DFT results

Compound	Space group	Case	Functional	Shortest B-Nb distance [Å]	Shortest B-Al distance [Å]	Distance of B from the nearest ideal Al site (a vacated one) [Å]
NbAl3	I4/mmm	B trapped at a vacancy of Al, the lowest of the inequivalent Al sites, B next to 4 Nb and 8 Al	DFT (r2SCAN)	2.59	2.86	0.00